Al3Co4Ti (P4/mmm, #123) by vdW-DF3-opt1 -> electronic density of states near the Fermi level (within about 0.2 eV) 0.617 states/eV per atom